Calculated properties

1. amorphous SiO<sub>2</sub> with 4.1×10¹⁴ OH/cm², reaction OctPO3H2 → C8H18O3P* + H* (by O-H scission, opening one of the surface's Si-O bonds; OctPO3H2 = octylphosphonic acid), 2.90 nm² slab cell, gas phase at 10 Pa: transition-state theory on rev-vdW-DF2//r2SCAN+rVV10 (remark: this method missed its lab check on sticking probabilities; a lower path may exist; one patch of a glass that a learned potential made; the product can fall back, so it assumes a further step that takes 1 s; the slab has a lower form) log10 of the net rate per site in s⁻¹ at 150 °C, ignoring competing reactions -2.0, log10 of the net rate per site in s⁻¹ at 250 °C, ignoring competing reactions -3.3, log10 of the net rate per site in s⁻¹ at 350 °C, ignoring competing reactions -5.6, log10 of the net rate per site in s⁻¹ at 450 °C, ignoring competing reactions -7.3